DFT results

* In-Pb compound In5Pb3 in #123: r²SCAN electrons per atom (filled shells, In 5s) 1.3, band centre from the Fermi level (filled shells, In 5s) -4.48 eV, electrons per atom (filled shells, In 5p) 1.7, band centre from the Fermi level (filled shells, In 5p) -3.61 eV, electrons per atom (filled shells, Pb 6s) 1.8, band centre from the Fermi level (filled shells, Pb 6s) -8.16 eV
* rubidium sodium scandium iodide (Rb2NaScI6) in #225: r2SCAN+rVV10 highest NQR line (I) 94.9 MHz
* potassium sodium iron bromide (KNaFeBr4) in #4: HSE theoretical band gap 3.62 eV
* Ni-Au-In compound NiAuIn4 in #123: r²SCAN absorption of a small sphere in water (400 to 700 nm) 11 μm²/μm³, absorption of a small sphere in water (700 to 1350 nm) 5.4 μm²/μm³
* cesium neptunium sulfide (Cs5NpS6) in #12: r2SCAN+rVV10 distance to the next valence band 0.00 eV
* barium europium niobium oxide (Ba2EuNbO6) in #225: r²SCAN magnetisation 0.45 T
* Sr6P3N in #148: r2SCAN+rVV10 shifted to the HSE06 gap refractive index at long wavelengths 2.46, electronic permittivity 6.03, refractive index at 589 nm 2.88, birefringence at long wavelengths 0.010, birefringence at 589 nm 0.048, onset of direct absorption at 1 per μm 1.93 eV
* Zr-Ta-Ir compound Zr2TaIr3 in #71: r²SCAN plasma frequency 3.85 eV, rms Fermi velocity 5.66 ×10⁵ m/s, resistivity times mean free path 19.5 ×10⁻¹⁶ Ω m², lowest plasma frequency 2.06 eV, highest plasma frequency 5.36 eV, resistivity times mean free path along best axis 10.5 ×10⁻¹⁶ Ω m²